Calculated properties

Zr2Al (I4/mcm), +1.5% uniaxial strain along [100]
functional: MACE-MPA-0 (machine-learned potential)
lowest optical-branch frequency at the BZ center (negative for an imaginary mode): 40.07 1/cm

Al1 Cu1 Ga1 (P4/nmm, tetragonal)
functional: PET-MAD-S 1.6 (machine-learned potential)
lowest optical-branch frequency at the BZ center (negative for an imaginary mode): 117.8 1/cm